Computed values

Sr2NH [P-3m1], keeping the Ba2NH lattice / HSE06 / calculated band gap: 2.40 eV
PdCu3 [P63/mmc] / HSE06 / calculated band gap: 0.00 eV; vs observed: PdCu3 (Fm-3m): band gap = 0 eV (a metal, no gap)
Au2AgZn [P4/mmm], pressurized to 4 GPa / r2SCAN+SOC / near-Fermi-level density of states (DOS, window half-width ≈ 0.2 eV): 0.258 states/eV per atom / average electron speed at the Fermi level: 11.79 10⁵ m/s
NaRhTe2 [R-3m] / r2SCAN / κl,avg (300 K): 2.559 W/m-K / lattice contribution to the thermal conductivity normal to the c axis at 300 K: 3.387 W/m-K / lattice thermal conductivity in the c direction at 300 K: 0.902 W/m-K / κl,avg (300 K, no isotope scattering): 2.579 W/m-K
CrMoPt8 [P4/m] / r2SCAN+rVV10 / heat of formation: -0.24 eV/atom
MgHfO3 [R-3] / AM05 / elastic modulus C33: 232.9 GPa / elastic modulus C44: 71.42 GPa / ν_VRH: 0.284 / longitudinal sound velocity vl (polycrystalline): 5.970 km s⁻¹ / vt (polycrystal): 3.280 km s⁻¹ / Debye temperature ΘD from the average sound velocity: 483.8 K
NiCu4 [I4/m], +2.4% biaxial strain in the (001) plane / r2SCAN+rVV10 / near-Fermi-level density of states (DOS, window half-width ≈ 0.2 eV): 0.413 states/eV per atom / E(ε) − E(0): 5.459 meV atom⁻¹ / average in-plane normal stress (+ tensile, − compressive): 3.087 GPa
Zr4Pd4LiAg3 [Imm2] / PET-OMat-S (machine-learned potential) / heat of formation: -0.44 eV/atom